- BaCaTi2O6 (Amm2, orthorhombic): HSE06 hybrid DFT electronic permittivity 4.45, refractive index 2.11, birefringence 0.100, reflectance below the gap 0.127, electronic polarisability 16.3 Å³ per formula unit
- LaRu2Ge2 (I4/mmm, tetragonal): r2SCAN meta-GGA phonon energy below which half of the resistivity at 77 K lies 12 meV
- AlTiO3 (P1, triclinic): r²SCAN+U mean phonon frequency (Al) 409 cm-1, mean phonon frequency (Ti) 299 cm-1, mean phonon frequency (O) 483 cm-1
- SrCu (P6_3/mmc, hexagonal): r²SCAN+rVV10 percent change of axes for 1 percent of volume (a) 0.24, percent change of axes for 1 percent of volume (c) 0.53